Crystal & System & Functional & Result \\
\hline
gaseous NiFCl & name: chlorofluoronickel & ωB97M-V//ωB97X-D3(BJ) & Ni 3d share of the extra electron's orbital in the relaxed anion 89 %; Cl 3p share of the extra electron's orbital in the relaxed anion 6 %; F 2p share of the extra electron's orbital in the relaxed anion 5 %; root-mean-square radius of the extra electron's orbital in the relaxed anion 1.0 Å \\
gaseous NiF(OH) & name: fluoro(hydroxo)nickel & ωB97M-V//ωB97X-D3(BJ) & Ni 3d share of the extra electron's orbital in the relaxed anion 73 %; Ni 4s share of the extra electron's orbital in the relaxed anion 22 %; root-mean-square radius of the extra electron's orbital in the relaxed anion 1.2 Å \\